compound & space group & case & theory & remark & result \\
\hline
Ni8Ta & I4/mmm & Fe(Ni) center (next to 11 Ni and 1 Ta), site fraction 1/24 & r²SCAN & - & substitutional energy -0.06 eV \\
(010)-oriented KRbN4 surface & C2/m & 4.4 Å slab & r2SCAN+SOC & - & DOS near EF (about ±0.2 eV) 0.801 states/eV per atom \\
Al3PAs2 & C2 & Va(P)^0 center, pure-element reservoirs, 48-atom supercell & r²SCAN & - & formation energy E_f 4.65 eV \\
MnYbSb2 & P4/nmm & Cd(Sb) center (8-fold site), site fraction 1/16 & r²SCAN & doubtful & total spin magnetic moment of the cell 0.030 Bohr magnetons; max. atomic spin moment ms 4.099 Bohr magnetons \\
(10-11)-oriented μ-Ni7Nb6 surface & - & 4.1 Å slab & GGA-PBEsol & - & electron work function 4.23 eV \\
Sn2Ir3Sc2 & R3m & Sn(Ir)^0 center (site 2 of 3), 28-atom host supercell & HSE12s & - & DOS near EF (about ±0.4 eV) 0.221 states/eV per atom \\
AuSr4N2I & R-3m & - & AM05 & - & calculated largest energy gap near the Fermi level 0.791 eV; calculated energy of the lowest unoccupied state relative to the highest occupied state 0.791 eV \\
Al2CaS2Se2 & Cccm & Va(S)^0 center, pure-element reservoirs, 56-atom supercell & r2SCAN+rVV10 & - & formation energy E_f 3.93 eV \\
SnTi3 & Pm-3m & Cr(Sn) center, site fraction 1/8 & optB86b-vdW & - & DOS near EF (about ±0.4 eV) 1.387 states/eV per atom \\
SnGe5 & Pmm2 & neutral Ge-on-Sn antisite, 24-atom cell, Sn-rich & PET-OMat-S (machine-learned potential) & - & formation energy E_f -0.15 eV \\
V4Al5 & I4/mmm & - & GGA-PBEsol & - & elastic stiffness constant C33 190.8 GPa; elastic stiffness constant C44 68.56 GPa; Hill-averaged Poisson ratio 0.303; isotropic aggregate VP 7.163 km/s; vt (polycrystal) 3.805 km/s; θD from elastic constants 524.0 K \\
In4K4AsP3 & P1 & - & GGA-PBEsol & doubtful: it relaxed to a cell whose proportions differ from the given one's by over 8% & ΔEf -0.39 eV per atom \\
Ga6Tb & P4/nbm & - & r²SCAN & - & DOS near EF (about ±0.4 eV) 0.680 states/eV per atom; degree of spin polarisation around EF -75.17 %; max. atomic spin moment ms 5.974 Bohr magnetons \\
Ba4PtO6 & R-3c & neutral O vacancy, 44-atom cell, from the pure elements & GGA-PBEsol & - & formation energy E_f 2.88 eV \\
In3N2As & P3m1 & S substituting for N (site 1 of 2), 1 in 8 & r2SCAN+D3(BJ)-ATM & - & DOS near EF (about ±0.4 eV) 0.135 states/eV per atom \\
GaAlCl4 & P21/c & (001) surface, 14.1 Å film & HSE & - & CBM depth below vacuum 2.32 eV \\